Calculated properties

| Crystal | Space group | System | Theory | Remark | Result |
|---|---|---|---|---|---|
| CuAlTeO6 | P42nm | (100) surface, ending in 3 O over CuAlTe, pattern: 2 of 2 that end so | r2SCAN | - | local magnetic moment of the topmost Cu atoms 0.15 μ_B |
| TbCo2In | Pmma | (100) surface, ending in half a plane of Co over TbCoIn | r2SCAN | - | work function φ 3.9 eV |
| Ba1 Cu2 F2 Se2 Sr1 | P4mm, No. 99 | lanthanum replacing barium, in the growth limit that most favours this defect | r2SCAN with HSE06 band edges | further charges may be stable | formation energy with the Fermi level at midgap 1.04 eV |
| C8H13CdCl2N5O4 | P-1, No. 2 | hydrogen monovacancy, 2i site at (0.02, 0.88, 0.15), in equilibrium with the host's decomposition products | r2SCAN+rVV10 with HSE06 band edges | - | formation energy with the Fermi level at midgap 2.04 eV |